Computed values

[DFT (r2SCAN)] monoclinic GaInO₃ (100) surface (C2/m), 6.4 Å slab: specific surface energy = 0.56 J m-2